According to DFT (r2SCAN), Al migration by the vacancy mechanism in NiSi in Pnma (on Si's site, paired with a vacancy of Si, axes b < a < c) (remark: this method missed its lab check; an upper bound) has an activation energy of diffusion at a fixed vacancy concentration of 1.49 eV.
At the HSE06 + Boltzmann transport with a constant mean free path level, Heusler Cu2ZrAl in Fm-3m (after r2SCAN structural relaxation) (remark: the same calculation in r2SCAN missed its lab check) shows an ordinary weak-field Hall coefficient at 295 K (negative if electron-like) of -1.83 ×10⁻¹⁰ m³/C.
According to transition-state theory on rev-vdW-DF2//r2SCAN+rVV10, the reaction MoO2Cl2 → MoO2Cl* + Cl* at a full inhibitor layer of (dimethylamino)trimethylsilane (bound by SiMe3(NMe2) → SiC5H14N* + ½ H2; 2.0 per nm²) on W (110), bare (surface cell area 1.48 nm², p = 10 Pa) (remark: not checked against measurements; with estimated vibrations) has a log10 of the reverse rate constant in s⁻¹ (400 °C) of 11.5 and a log10 of the reaction probability per collision (400 °C) of 0.0.
According to hybrid DFT (HSE06), O-site Cl in orthorhombic zirconia (ZrO2) in Pca21 (4a site, nearest neighbours 3 Zr + 1 O, d_avg = 2.23 Å) (remark: the carriers may be the host's own; a further charge may be stable; this method missed its lab check) has a highest stable charge of 1 e and a lowest stable charge of -1 e.